{"formula": "diamond cubic Si", "sg": "Fd-3m", "case": "interstitial Zr, charge +2, spin 1, about C3v symmetry", "xc": "DFT-HSE06", "N↑ − N↓ summed over all Si atoms [electrons]": 1.31, "N↑ − N↓ summed over all Zr atoms [electrons]": 0.69}